DFT results

Task: estimate the r²SCAN molecular dynamics result for the recoil ejection of Cu from the surface of Cu(110) without adsorbates (kick 25° from the outward normal at a random open azimuth to the Cu atom, which has 7 Cu-Cu bonds to the surface and is outermost, 0.72 nm² cell at 0 K, one trajectory after a recoil of 6.516 eV).
Answer: magnetic moment within the Cu's atomic spheres (at 130.84 fs) 0.20 μB and magnetic moment within the Cu's atomic spheres (at 167.59 fs) 0.26 μB